Computed values

| Crystal | System | Functional | Remark | Result |
|---|---|---|---|---|
| cleavage of Al(CH3)2F* into Al(CH3)2* + F* on a D0₂₃ ZrAl3(110) slab terminated by Al | - | harmonic transition-state theory on optB88-vdW//rev-vdW-DF2 | the same calculation in rev-vdW-DF2 missed its lab check on barriers | log10 of the forward rate constant in s⁻¹ at 200 °C 8.2; log10 of the forward rate constant in s⁻¹ at 300 °C 9.1; log10 of the forward rate constant in s⁻¹ at 400 °C 9.8; log10 of the reverse reaction rate per site in s⁻¹ at unit coverages and 300 °C 11.1; log10 of the fraction of gas-phase collisions with the surface that lead to reaction at 300 °C 0.0 |
| CH3C(O)CHC(CH2)O* → CH3CCHC(CH2)O* + O* step on the (101) face of Al/Cu-terminated θ-CuAl2 | - | harmonic transition-state theory on rev-vdW-DF2 | this method missed its lab check on barriers | log10 of the forward rate constant in s⁻¹ at 200 °C 6.8; log10 of the forward rate constant in s⁻¹ at 300 °C 7.8; log10 of the forward rate constant in s⁻¹ at 400 °C 8.5; log10 of the reverse reaction rate per site in s⁻¹ at unit coverages and 300 °C -0.3 |
| reaction cyclo[CCHCHCHCH]* → CHCHCHCHC* on Si/Ti-terminated C54-TiSi2(131) (axes a < b < c) | - | harmonic transition-state theory on optB88-vdW//rev-vdW-DF2 | the same calculation in rev-vdW-DF2 missed its lab check on barriers | log10 of the forward rate constant in s⁻¹ at 200 °C -3.6; log10 of the forward rate constant in s⁻¹ at 300 °C -0.6; log10 of the forward rate constant in s⁻¹ at 400 °C 1.6; log10 of the reverse rate constant in s⁻¹ at 300 °C 3.1 |
| Si3H8* → SiH3SiH2* + SiH3* on Cl-precovered, Si-terminated Mo3Si(110) (8.9 Cl/nm²) | simulation cell of 1.35 nm² in the surface plane | harmonic transition-state theory on RPBE//rev-vdW-DF2 | the layer rearranges into a higher form than its reference, and a lower one may exist; DFT didn't follow the whole path; the reactant is unbound in this method, so this means little | log10 of the forward rate constant in s⁻¹ at 200 °C -32.3; log10 of the forward rate constant in s⁻¹ at 300 °C -25.0; log10 of the forward rate constant in s⁻¹ at 400 °C -19.9 |
| the reaction Rh(CH3C(O)CHC(CH2)O)(acac)* → Rh(acac)* + CH3C(O)CHC(CH2)O* on Rh(100) | acac: acetylacetonate | harmonic transition-state theory on optB88-vdW//rev-vdW-DF2 | the same calculation in rev-vdW-DF2 missed its lab check on barriers; DFT didn't follow the whole path | log10 of the forward rate constant in s⁻¹ at 200 °C 0.2; log10 of the forward rate constant in s⁻¹ at 300 °C 2.6; log10 of the forward rate constant in s⁻¹ at 400 °C 4.2; log10 of the reverse reaction rate per site in s⁻¹ at unit coverages and 300 °C 1.5 |
| Al(CH3)3(a) → Al(CH3)2(a) + CH3(a) on Al-terminated RuAl(100) with 11.2 adsorbed CO per nm² | simulation cell of 1.07 nm² in the surface plane | harmonic transition-state theory on optB88-vdW//rev-vdW-DF2 | the same calculation in rev-vdW-DF2 missed its lab check on clean surfaces' barriers; it may split as it lands; the surface itself rearranges; the layer rearranges into a higher form than its reference, and a lower one may exist; the path may rise further; only an estimate, as no saddle converged | log10 of the forward rate constant in s⁻¹ at 200 °C -41.4; log10 of the forward rate constant in s⁻¹ at 300 °C -32.8; log10 of the forward rate constant in s⁻¹ at 400 °C -26.7 |
| surface reaction HCHO_ads → HCO_ads + H_ads on Ru(0001) with 11.8 × 10¹⁴ cm⁻² of preadsorbed O | simulation cell of 1.02 nm² in the surface plane | harmonic transition-state theory on r2SCAN+rVV10//rev-vdW-DF2 | the same calculation in rev-vdW-DF2 missed its lab check on clean surfaces' barriers; the barrier may be too high, as the path starts above the reactants' lowest state | log10 of the forward rate constant in s⁻¹ at 200 °C 8.1; log10 of the forward rate constant in s⁻¹ at 300 °C 9.1; log10 of the forward rate constant in s⁻¹ at 400 °C 9.8; log10 of the reverse reaction rate per site in s⁻¹ at unit coverages and 300 °C 7.0 |
| Cl transfer from adsorbed Al(N(CH3)2)3Cl to the Al-terminated NiAl(100) surface to leave adsorbed Al(N(CH3)2)3 | - | harmonic transition-state theory on optB88-vdW//rev-vdW-DF2 | the same calculation in rev-vdW-DF2 missed its lab check on barriers; DFT didn't follow the whole path | log10 of the forward rate constant in s⁻¹ at 200 °C 7.6; log10 of the forward rate constant in s⁻¹ at 300 °C 8.6; log10 of the forward rate constant in s⁻¹ at 400 °C 9.3; log10 of the reverse reaction rate per site in s⁻¹ at unit coverages and 300 °C 4.3 |
| surface reaction SiN(C(CH3)(NCH3))(CH3)(ads) → Me-amd(ads) + Si(ads) on Co(0001) | Me-amd: N,N'-dimethylacetamidinate | harmonic transition-state theory on rev-vdW-DF2 | this method missed its lab check on barriers | log10 of the forward rate constant in s⁻¹ at 200 °C 10.3; log10 of the forward rate constant in s⁻¹ at 300 °C 10.7; log10 of the forward rate constant in s⁻¹ at 400 °C 10.9; log10 of the reverse reaction rate per site in s⁻¹ at unit coverages and 300 °C 10.3 |
| Hf(NH3)F* → HfF* + NH3* on Hf/N-terminated HfN(100) | - | harmonic transition-state theory on optB88-vdW//rev-vdW-DF2 | the same calculation in rev-vdW-DF2 missed its lab check on barriers | log10 of the forward rate constant in s⁻¹ at 200 °C 4.2; log10 of the forward rate constant in s⁻¹ at 300 °C 5.8; log10 of the forward rate constant in s⁻¹ at 400 °C 6.9; log10 of the reverse reaction rate per site in s⁻¹ at unit coverages and 300 °C 5.8 |
| surface reaction MoI4_ads → MoI3_ads + I_ads on Mo(110) with 14.3 × 10¹⁴ cm⁻² of preadsorbed Al | simulation cell of 1.12 nm² in the surface plane | harmonic transition-state theory on RPBE//rev-vdW-DF2 | may be too fast, as any rise to the separated fragments isn't counted | log10 of the forward rate constant in s⁻¹ at 200 °C 10.0; log10 of the forward rate constant in s⁻¹ at 300 °C 10.4; log10 of the forward rate constant in s⁻¹ at 400 °C 10.8; log10 of the fraction of gas-phase collisions with the surface that lead to reaction at 300 °C 0.0 |
| the reaction IrCp(CO)2* + O* → IrCp(CO)* + CO2* on Ir(111) precovered with 5.0 O per nm² | 1.61 nm² cell | harmonic transition-state theory on RPBE//rev-vdW-DF2 | an adsorbate's ring lies on the surface, and has nearly left its metal; may be too fast, as any rise to the separated fragments isn't counted | log10 k_fwd (s⁻¹ per site, unit coverages) at 200 °C -3.3; log10 k_fwd (s⁻¹ per site, unit coverages) at 300 °C -0.3; log10 k_fwd (s⁻¹ per site, unit coverages) at 400 °C 1.8 |
| reaction Co(cyclo[C(CHCH3)CHCHCHCH])* → Co* + cyclo[C(CHCH3)CHCHCHCH]* on Co/Si-terminated CoSi2(110) | - | harmonic transition-state theory on optB88-vdW//rev-vdW-DF2 | the same calculation in rev-vdW-DF2 missed its lab check on barriers; the surface itself rearranges | log10 of the forward rate constant in s⁻¹ at 200 °C 7.4; log10 of the forward rate constant in s⁻¹ at 300 °C 8.7; log10 of the forward rate constant in s⁻¹ at 400 °C 9.6 |
| reaction Sc(cyclo[C(CH2)CHCHCHCH])(MeCp)2* → Sc(MeCp)2* + cyclo[C(CH2)CHCHCHCH]* on Al/Sc-terminated Al3Sc(111) | - | harmonic transition-state theory on rev-vdW-DF2 | this method missed its lab check on barriers; a bond is so stretched that an adsorbate may be little more than its pieces; an adsorbate's ring lies on the surface, and has nearly left its metal; the surface itself rearranges | log10 of the forward rate constant in s⁻¹ at 200 °C 9.3; log10 of the forward rate constant in s⁻¹ at 300 °C 9.9; log10 of the forward rate constant in s⁻¹ at 400 °C 10.4 |
| step SiCl4* → SiCl3* + Cl* on Cl-precovered NiSi(111) (Ni/Si termination, 6.9 Cl nm⁻²) | simulation cell of 1.16 nm² in the surface plane | harmonic transition-state theory on rev-vdW-DF2 | this method missed its lab check on clean surfaces' barriers; the saddle has no imaginary mode on a rigid slab; the saddle is mainly another motion than the bond's breaking; may be too fast, as any rise to the separated fragments isn't counted | log10 of the forward rate constant in s⁻¹ at 200 °C -9.8; log10 of the forward rate constant in s⁻¹ at 300 °C -6.0; log10 of the forward rate constant in s⁻¹ at 400 °C -3.3; log10 of the reactive sticking probability at 300 °C, assuming no blocking by the layer -18.8 |
| the reaction AlH(CH3)2* → AlH(CH3)* + CH3* on Al/Ir-terminated IrAl(110) precovered with 7.8 Cl per nm² | 1.02 nm² cell | harmonic transition-state theory on RPBE//rev-vdW-DF2 | an adsorbed state may be short-lived; it may split as it lands; the saddle has no imaginary mode on a rigid slab; the surface itself rearranges; the layer rearranges into a higher form than its reference, and a lower one may exist; the barrier may be too low, as DFT didn't follow the whole path | log10 of the forward rate constant in s⁻¹ at 200 °C 1.4; log10 of the forward rate constant in s⁻¹ at 300 °C 3.3; log10 of the forward rate constant in s⁻¹ at 400 °C 4.6 |
| the reaction Sc(Me-amd)3* → Sc(Me-amd)2* + Me-amd* on Sc/Si-terminated ScSi(010) (axes c < a < b) | Me-amd: N,N'-dimethylacetamidinate | harmonic transition-state theory on RPBE//rev-vdW-DF2 | DFT didn't follow the whole path | log10 of the forward rate constant in s⁻¹ at 200 °C 3.5; log10 of the forward rate constant in s⁻¹ at 300 °C 4.9; log10 of the forward rate constant in s⁻¹ at 400 °C 6.0; log10 of the reverse reaction rate per site in s⁻¹ at unit coverages and 300 °C -5.5; log10 of the fraction of gas-phase collisions with the surface that lead to reaction at 300 °C -11.2 |
| the reaction CCHCHCHCHC* → CCHCHCCHC* + H* on Mo/Si-terminated tetragonal MoSi2(110) | - | harmonic transition-state theory on optB88-vdW//rev-vdW-DF2 | the same calculation in rev-vdW-DF2 missed its lab check on barriers; the barrier may be too low, as DFT didn't follow the whole path | log10 of the forward rate constant in s⁻¹ at 200 °C 4.1; log10 of the forward rate constant in s⁻¹ at 300 °C 5.7; log10 of the forward rate constant in s⁻¹ at 400 °C 6.9; log10 of the reverse reaction rate per site in s⁻¹ at unit coverages and 300 °C 5.2 |
| the reaction SiCl* → Cl* + Si* on Si-terminated tetragonal WSi2(112) precovered with 14.5 Si per nm² | 1.24 nm² cell | harmonic transition-state theory on RPBE//rev-vdW-DF2 | the surface itself rearranges; the layer rearranges into a lower form than its reference; the search may have missed a lower arrangement of the layer | log10 of the forward rate constant in s⁻¹ at 200 °C 0.9; log10 of the forward rate constant in s⁻¹ at 300 °C 2.9; log10 of the forward rate constant in s⁻¹ at 400 °C 4.3 |
| reaction Al(Me-amd)(C2H5)* → Al(Me-amd)* + C2H5* on Al-terminated Ni2Al3(10-11) | Me-amd: N,N'-dimethylacetamidinate | harmonic transition-state theory on RPBE//rev-vdW-DF2 | the barrier may be far too high, as the top wasn't joined to the reactant; no saddle, as the path falls straight to the products | log10 of the forward rate constant in s⁻¹ at 200 °C 5.7; log10 of the forward rate constant in s⁻¹ at 300 °C 7.4; log10 of the forward rate constant in s⁻¹ at 400 °C 8.5; log10 of the reverse reaction rate per site in s⁻¹ at unit coverages and 300 °C 11.2 |
| HfSi(210) surface reaction SiH3Br* → SiH3* + Br* (Si-terminated slab, cell edges b < c < a) | - | harmonic transition-state theory on RPBE//rev-vdW-DF2 | it probably has a faster way to split | log10 of the forward rate constant in s⁻¹ at 200 °C 7.9; log10 of the forward rate constant in s⁻¹ at 300 °C 8.8; log10 of the forward rate constant in s⁻¹ at 400 °C 9.4; log10 of the reverse reaction rate per site in s⁻¹ at unit coverages and 300 °C 4.9; log10 of the fraction of gas-phase collisions with the surface that lead to reaction at 300 °C -1.0 |
| reaction Cu(P(CH3)3)(Cp)* + H* → Cu(P(CH3)3)* + CpH* on Al/Cu-terminated η2-CuAl(001) (axes b < c < a) | - | harmonic transition-state theory on r2SCAN+rVV10//rev-vdW-DF2 | the same calculation in rev-vdW-DF2 missed its lab check on barriers; the saddle is only one stage's, and another may be higher; DFT didn't follow the whole path | log10 k_fwd (s⁻¹ per site, unit coverages) at 200 °C 5.5; log10 k_fwd (s⁻¹ per site, unit coverages) at 300 °C 6.7; log10 k_fwd (s⁻¹ per site, unit coverages) at 400 °C 7.6; log10 of the reverse reaction rate per site in s⁻¹ at unit coverages and 300 °C 0.2 |